Computed values

When Ti2Pd6Pt in C2/m, No. 12 is calculated with r²SCAN, the density of states at the Fermi level is 0.73 per eV per atom. We ran r²SCAN on alpha-ThSi2-type LaSi2 in I41/amd and found that its density of states at the Fermi level is 0.44 per eV per atom. When HfTiMoZn in P4mm, No. 99 is calculated with r²SCAN, the density of states at the Fermi level is 0.85 per eV per atom. We ran r²SCAN on La4IrPd in P21/m and found that its density of states at the Fermi level is 1.03 per eV per atom. When Ta3Al in Pm-3n, No. 223 is calculated with r²SCAN, the density of states at the Fermi level is 1.35 per eV per atom. We ran r²SCAN on Ca7Sn3O2 in Cmmm, No. 65 and found that its density of states at the Fermi level is 0.34 per eV per atom. When Ag6AsCl12 in R-3 is calculated with r2SCAN+rVV10, the density of states at the Fermi level is 0.32 per eV per atom. When Ca2NiRh2 in Immm, No. 71 is calculated with r²SCAN, the density of states at the Fermi level is 0.53 per eV per atom. When Sc6Pd5Sn in Cmmm, No. 65 is calculated with r²SCAN, the density of states at the Fermi level is 0.63 per eV per atom. When V6Mo3Cr in P21/m, No. 11 is calculated with r²SCAN, the density of states at the Fermi level is 0.89 per eV per atom. When V4Rh5Zn in P4/mmm is calculated with r²SCAN, the density of states at the Fermi level is 0.70 per eV per atom. When Ba2SrGa2 in Immm is calculated with r²SCAN, the density of states at the Fermi level is 0.55 per eV per atom.